A Sn-for-Al substitution (Sn_Al) (site 2 of 3) in La₂Au₃AgAl₄ (space group C222, No. 21) (1-in-12 replacement) was studied in DFT-HSE06, where its average DOS within approximately ±0.4 eV of the Fermi level equals 0.418 states/eV per atom.

Within DFT-r2SCAN, a neutral vacant Cu site (Va_Cu) (next to 3 Al, 1 Co, 3 Cu and 4 Hf) in Hf₂CoCu₃Al₂ (space group P3m1, No. 156) (32-atom simulation cell) is found to have an average DOS within approximately ±0.4 eV of the Fermi level of 0.516 states/eV per atom.

Within DFT-PBEsol, In₄GaAs₃Sb₂ (space group R3m, No. 160) (remark: without LO-TO splitting) is found to have a highest optical phonon frequency at Γ of 216 cm-1.

Within DFT-r2SCAN, a neutral vacant As site (Va_As) (next to 4 Ga) in Ga₅AlAs₂Sb₄ (space group Cm, No. 8) (36-atom simulation cell) (remark: doubtful: a label or description may not fit the structure that was computed) is found to have a mean radial displacement of the defect's first coordination shell (positive outward) of -0.681 Å.

Within DFT-r2SCAN, K on the Rb site in RbCuO2 (space group C2/c, #15) (sublattice concentration 1/8) is found to have a ΔE_sub of -0.03 eV.

YAuAgGa (space group Imm2) was studied in rev-vdW-DF2, where its average DOS within approximately ±0.4 eV of the Fermi level equals 0.367 states/eV per atom.

Within DFT-HSE06, a neutral Cl vacancy (site 1 of 2) in Na2LiIrCl6 (space group R3) (40-atom cell) is found to have a computed largest gap near EF of 2.811 eV, a computed ε(lowest unoccupied) − ε(highest occupied) of 2.811 eV, a total magnetization of the cell of 1 μ_B and a maximum local spin moment of 0.711 μ_B.

Within DFT-PBEsol, a neutral O vacancy (site 2 of 2) in IrAl2O6 (space group P42/mnm) (36-atom cell, from the pure elements) is found to have a formation energy E_f of 2.70 eV.

Within PET-OMat-S+D3(BJ) (machine-learned potential), Re₂SSe₂Te (space group P-1, No. 2) is found to have a Voigt–Reuss–Hill shear modulus of 35.63 GPa, an E_VRH of 89.19 GPa and a Hill-averaged Poisson ratio of 0.252.

Within DFT-PBEsol, the (001) surface plane of W₂Pt₄Ni₃ (space group C2/m, No. 12) (15.1 Å thick film) is found to have a vacuum work function of 5.07 eV.

Within DFT-r2SCAN, the (010) surface plane of HgSbTeI (space group Cm, No. 8) (4.2 Å thick film) is found to have a surface formation energy of 0.18 J m⁻².

Within PBEsol+D3(BJ), CdAl₄As₂P₂S (space group Pm, No. 6) is found to have a computed energy band gap of 1.32 eV.

Neutral antisite Ca on the Pd sublattice (Ca_Pd) in CaPdGa₂Ge (space group I4mm, No. 107) (25-atom simulation cell) was studied in DFT-r2SCAN, where its average DOS within approximately ±0.4 eV of the Fermi level equals 0.278 states/eV per atom.

Neutral antisite Au on the Sc sublattice (Au_Sc) (site 3 of 3) in Sc₅Co₂Au (space group Fmmm, No. 69) (32-atom simulation cell) was studied in DFT-HSE06, where its average DOS within approximately ±0.4 eV of the Fermi level equals 0.599 states/eV per atom.

A neutral vacant Si site (Va_Si) in ZnMnSiO₅ (space group P-1, No. 2) (32-atom simulation cell) was studied in PBEsol+DMFT (remark: not the ground state), where its largest lasting magnetic moment of any d shell in the paramagnetic regime equals 2.613 μ_B and its largest instantaneous d-shell magnetic moment equals 2.916 μ_B.

Within PBEsol+DMFT, the (110) surface of MnPtCuAl (space group F-43m) (4.2 Å film) is found to have a largest lasting magnetic moment of any d shell in the paramagnetic regime of 3.946 μ_B and a largest instantaneous d-shell magnetic moment of 4.025 μ_B.

TiMo₂Si₂C₅ (space group R3m, No. 160) was studied in GAM, where its average DOS within approximately ±0.4 eV of the Fermi level equals 0.396 states/eV per atom.

A Hf-for-Ta substitution (Hf_Ta) in TaIrCoAl (space group P4mm, No. 99) (1-in-8 replacement) was studied in DFT-PBEsol, where its ΔE_sub equals -0.17 eV.

A freestanding sheet of SnPt₂Se₆ (space group P-31m, No. 162) (layer number N = 1) was studied in optB88-vdW, where its CBM depth below vacuum equals 4.47 eV.

Within PBEsol+SOC, the (110) surface plane of MoFe₄ (space group I4/m, No. 87) (4.5 Å thick film) (remark: doubtful) is found to have a computed energy band gap of 0.00 eV.

The (110) surface plane of Ta₃MnRu₂ (space group P4/mmm, No. 123) (8.6 Å thick film) was studied in DFT-PBEsol, where its surface formation energy equals 2.74 J m⁻².

BaRhSbO6 (space group P312) was studied in DFT-r2SCAN, where its lattice parameter a equals 5.270 Å and its cell length c equals 5.771 Å.

Within PBEsol+D3(BJ), the (010) surface plane of Mg₂GeSiN₄ (space group Pmn2₁, No. 31) (11.4 Å thick film) is found to have a CBM depth below vacuum of 2.10 eV.

Within DFT-HSE06, a P-for-O substitution (P_O) (2-fold site) in NaInGe₂O₆ (space group C2/c, No. 15) (1-in-24 replacement) is found to have a ΔE_sub of 5.27 eV.